{"compound": "scandium-doped Hf0.5Zr0.5O2 in the polar Pca2_1 phase, Sc on 6.25% of cation sites with compensating V_O on 1.56% of O sites", "system": "film orientation (111), biaxial strain -1%, alloy model: one Hf15Zr15Sc2O63 SQS, domain state: single, tensor axes: 1 = long axis, 3 = P direction from the fluorite reference", "method": "r2SCAN+rVV10", "remark": "not checked against measurements", "piezoelectric tensor component e33 [C m⁻²]": -1.41, "piezoelectric tensor component e31 [C m⁻²]": -1.05, "piezoelectric tensor component e32 [C m⁻²]": -1.52, "piezoelectric tensor component e15 [C m⁻²]": -0.14, "piezoelectric tensor component e24 [C m⁻²]": 0.69}
{"compound": "cubic InP", "space_group": "F-43m, #216", "system": "Si substituting for In at the (111) coherent twin boundary, twinned by rotation, not reflection, net charge +1", "method": "HSE06 on r2SCAN geometries (VASP)", "remark": "not checked against measurements; uncertain by about 0.005 eV from the potential step across the fault", "dopant segregation energy at the site closest to the fault plane, taken from the side of the polar fault with the lower dopant energy, negative values meaning segregation is favored [eV]": 0.034, "dopant segregation energy at the most favorable site near the fault, taken from the side of the polar fault with the lower dopant energy, negative values meaning segregation is favored [eV]": -0.011}
{"compound": "α-cristobalite SiO2(101) with 4.9 single silanols per nm²", "system": "O atom (in C6H15HfO3; bonded to C and Hf; one of 3 alike) of the adsorbed product of the step O-H* + Hf(OEt)4 → O-Hf(OEt)3* + EtOH, coverage 0.61 per nm²", "method": "r2SCAN+rVV10", "remark": "the product may have lower forms", "O-C bond distance [Å]": 1.41, "O-Hf bond distance [Å]": 1.90, "height z (z = 0 at the top heavy atom of the adsorbate-free surface) [Å]": 2.5}
{"compound": "gaseous RuBr2(CO)2", "system": "name: dibromodicarbonylruthenium", "method": "ωB97M-V//ωB97X-D3(BJ)", "Ru 4d contribution to the orbital occupied by the extra electron at the optimized anion geometry [%]": 48, "Br 4p contribution to the orbital occupied by the extra electron at the optimized anion geometry [%]": 43, "O 2p contribution to the orbital occupied by the extra electron at the optimized anion geometry [%]": 5, "root-mean-square orbital radius r_rms of the excess electron (relaxed anion) [Å]": 2.0}
{"compound": "adsorbed HF on Si–Ti-terminated C54-TiSi2(131) (lattice constants ordered a < b < c)", "method": "optB88-vdW//rev-vdW-DF2", "remark": "the same calculation in rev-vdW-DF2 missed its lab check on binding energies", "ΔG_ads (harmonic approximation, 200 °C, 10 Pa) [eV]": 0.19, "ΔG_ads (harmonic approximation, 300 °C, 10 Pa) [eV]": 0.40, "ΔG_ads (harmonic approximation, 400 °C, 10 Pa) [eV]": 0.62}
{"compound": "clean Cu(111)", "system": "bis(cyclopentadienyl)cobalt adsorbed on a full inhibitor layer of acetic acid (bound by AcOH → C2H3O2* + ½ H2; 6.7 per nm²), less one molecule per cell,, 1.48 nm² supercell, gas pressure 10 Pa", "method": "transition-state theory on r2SCAN+rVV10", "remark": "not checked against measurements; with estimated vibrations", "log10 of the fractional coverage of physisorbed or chemisorbed intact molecules in equilibrium with the gas at 250 °C, not counting reactions": -5.6}
{"compound": "gas-phase ion-pair formation e⁻ + TiCl3(SMe) → TiCl3⁻ + SMe⁺ + e⁻", "method": "r2SCAN-D4//ωB97X-D3(BJ)", "remark": "not checked against measurements", "thermochemical threshold E_th(0 K) [eV]": 10.15}
{"compound": "Cu substituting for one Mo atom in the outermost plane of stepped Mo(321)", "method": "rev-vdW-DF2", "remark": "run without spin, though it may be magnetic", "h_Cu above the clean-surface top atomic plane [Å]": -0.02, "off-site displacement of Cu [Å]": 0.05, "shortest Cu–Mo distance [Å]": 2.55, "net Bader charge of Cu [e]": -0.40, "largest atomic displacement in the host lattice [Å]": 0.08}
{"compound": "In-Ga-Zn oxide (amorphous, 1:3:2 metal atomic ratio)", "system": "Zn atom (neighbours O at 1.90, 1.94, 2.00 and 2.03 Å; nearest metal Ga at 2.87 Å; 4.66 Å from the defect) at an O vacancy (charge +1; the missing O was bonded to 3 Ga; nearest metals Ga at 1.7 Å, Ga at 1.8 Å, Ga at 1.9 Å, Zn at 3.5 Å and Zn at 3.5 Å)", "method": "HSE06 on r2SCAN geometries", "remark": "a learned potential made the glass; this form is never the stable one in HSE06", "spin-up minus spin-down s-electron count in the atomic PAW sphere [electrons]": 0.004, "p-orbital spin population in the atom's PAW sphere [electrons]": 0.003, "d-orbital spin population in the atom's PAW sphere [electrons]": 0.002}
{"compound": "InGaZnO4", "space_group": "P2/m", "system": "vacancy of In, Ga and Zn ordered in rows, charge -2, spin 1/2, on the In site with 6 O at a mean 2.19 Å, about Cs symmetry", "method": "r2SCAN on HSE06 geometries", "net unpaired spin on all gallium atoms combined [electrons]": 0.00, "net unpaired spin on all indium atoms combined [electrons]": -0.01, "net unpaired spin on all oxygen atoms combined [electrons]": 0.99, "net unpaired spin on all zinc atoms combined [electrons]": 0.03}
{"compound": "perovskite SrTiO3 supercell of 8 formula units with 2 Ti replaced by In and 1 O removed", "system": "most favorable arrangement found, cell and ions relaxed, space group P1, referred to pseudo-cubic axes a ≤ b ≤ c", "method": "DFT-PBEsol", "remark": "not checked against measurements; the cell is polar, so this may be a frozen ferroelectric's response; omits the quantum motion that keeps real SrTiO3 non-polar; includes local shifts around the defects", "P_ion (formal charges) [μC/cm2]": 12.4}
{"compound": "NbSi2", "space_group": "P6222", "system": "stoichiometric crystal", "method": "RPBE + transition-state theory with r2SCAN vibrations", "remark": "the same calculation in r2SCAN missed its lab check on diffusion in compounds; a lower path may exist", "diffusion activation energy Q of Si in the c direction at 300 °C (net atomic transport, not tracer) [eV]": 2.98, "log₁₀(D_c / cm² s⁻¹) for net Si transport at 100 °C (non-tracer)": -41.3, "log₁₀(D_c / cm² s⁻¹) for net Si transport at 300 °C (non-tracer)": -27.3, "log₁₀(D_c / cm² s⁻¹) for net Si transport at 400 °C (non-tracer)": -23.4}
{"compound": "monoclinic ZrO2", "system": "(O_i–O_i) defect complex, q = +2, point group C1", "method": "DFT-r2SCAN", "mean distance from O to 2 O neighbours (for the defect's O with the shorter distance to its nearest O) [Å]": 1.472, "bond length O-O (the 2nd shortest at the defect) [Å]": 1.483, "total spin magnetic moment [μ_B]": 0}
{"compound": "bare Ir(111)", "system": "C atom (bonded to 2 F and C, and to Ir of the surface; one of 2 alike) of intact adsorbed hexafluorobutadiene, coverage 0.98 per nm²", "method": "PBEsol ΔSCF on r2SCAN+rVV10 geometries", "remark": "not checked against measurements", "chemical shift of the carbon 1s binding energy relative to C with 2 F and one C as neighbours in C4F6 vapour after adding the work function of the surface without adsorbate [eV]": -3.00}
{"compound": "zinc-blende-type GaN alloyed with Gd at a cation fraction of 16.7%", "system": "stress-free, Ga40Gd8N48 SQS supercell, one configuration", "method": "DFT-PBEsol", "remark": "not checked against measurements", "energy relative to the wurtzite-type (B4) structure [meV per formula unit]": 40.7}
{"compound": "the second transition state in the aqueous cleavage of the Ga-As bond of GaCl2(H2O)-AsH2 (a cluster model of GaAs) by HCl", "system": "3 further explicit waters, etchant at 1 mol/L, its parts already together, a path on which the metal first binds the new group; at this point: H transfer", "method": "ωB97M-V/SMD//B3LYP-D4", "Wiberg bond order between the central Ga and the leaving As": 0.82, "intrinsic atomic orbital (IAO) charge on the Ga center [e]": 0.67, "IAO-derived partial atomic charge on the As being displaced [e]": 0.20}
{"compound": "gas-phase transition state en route from MoOF4 and H2O to the addition product Mo(OH)2F4", "system": "on the S = 0 spin surface", "method": "ωB97X-D3(BJ)", "imaginary frequency magnitude [cm-1]": 1450, "net Hirshfeld charge on the first reactant moiety [e]": -0.06}
{"compound": "a-Ta2O5 with an OH site density of 4.7 sites/nm²", "system": "reaction O-H* + HfCl4 → O-HfCl3* + HCl at a full inhibitor layer of acetylacetone (enol) (bound by Hacac + OH* → C5H7O2* + H2O; 3.1 per nm²), less one molecule per cell,, 1.27 nm² supercell, gas pressure 10 Pa", "method": "transition-state theory on r2SCAN+rVV10", "remark": "not checked against measurements; one patch of a glass that a learned potential made; the slab has a lower form; with estimated vibrations", "E_a for desorption of the gaseous product (Arrhenius, 250 °C) [eV]": 0.32, "log10(A_des / s⁻¹) for the gaseous product at 250 °C": 15.5, "lg(k_des/s⁻¹) for gaseous product desorption, T = 250 °C": 12.3}
{"compound": "Al", "space_group": "Fm-3m", "system": "free-standing 2.99 nm thick (100) film, 15 atomic layers, 300 K, current along [011]", "method": "DFT-r2SCAN", "remark": "not checked against measurements", "ballistic conductance per unit width [G₀/nm]": 48.8, "ballistic conductance per unit area [×10¹⁵ S/m²]": 1.26, "ballistic G/A as a fraction of the bulk value": 0.920, "conductivity normalised by its bulk value at the same constant τ": 0.870}
{"compound": "CH4* dissociation to CH3* and H* on the Al/Ni-terminated NiAl(110) surface at a preadsorbed Al coverage of 12.8 nm⁻²", "system": "simulation cell of 0.94 nm² in the surface plane", "method": "rev-vdW-DF2", "remark": "this method missed its lab check on clean surfaces' barriers", "reaction barrier measured from the adsorbed reactant [eV]": 1.55, "transition-state energy relative to the gas-phase reactant [eV]": 1.43, "difference in gas-referenced transition-state energy between the covered and clean surfaces (covered − clean) [eV]": 0.18}
{"compound": "L12 Zr3In", "method": "PBEsol + Boltzmann transport with electron-phonon scattering", "remark": "the same calculation in r2SCAN missed its lab check on Hall coefficients for a constant mean free path", "ordinary Hall effect (OHE) coefficient at 295 K (weak field, negative for electrons) [×10⁻¹⁰ m³/C]": 1.25, "μ_Hall (T = 295 K, e-ph scattering only) [cm2/V·s]": 4.4}
{"compound": "an O vacancy near the interface of HfO2/SiO2 on Si(001)", "system": "2.6 Å into the amorphous SiO2 from interface 4, the lower (001) face of Si against SiO2, at a site bonded to 2 Si", "method": "DFT-HSE06", "remark": "one site in one model", "net spin polarization N↑ − N↓ in charge state +1 [μ_B]": 1, "smallest Si-Si interatomic distance across the vacant site (charge state +1) [Å]": 4.92, "highest Hirshfeld atomic spin density, on Si, q = +1 [μ_B]": 0.65}
{"compound": "NH3 on Si(100)-(2×1) with each dimer atom capped by a single H", "system": "adsorbed without dissociation, 0.85/nm²", "method": "r2SCAN+rVV10", "remark": "not checked against measurements", "adsorption energy E_ads (negative = exothermic) [eV]": -0.26}
{"compound": "CH2F⁺ formation from an isolated CH2FCH2F molecule (e⁻ + CH2FCH2F → CH2F + CH2F⁺ + 2e⁻)", "system": "parent molecule: 1,2-difluoroethane", "method": "PBE0-D3(BJ)//ωB97X-D3(BJ)", "thermochemical threshold E_th(0 K) [eV]": 12.94}